First-principles data

compound & space group & functional & lowest optical phonon frequency at Γ (imaginary shown as negative) [1/cm] & isotropic average of the lattice thermal conductivity tensor at 300 K [W/(m·K)] & isotropic average of the lattice thermal conductivity tensor at 300 K in the absence of isotopic disorder [W/(m·K)] \\
\hline
orthorhombic AlGa$_2$P$_2$As & Imm2 & PET-OMat-S (machine-learned potential) & 96.07 & 34.51 & 35.26 \\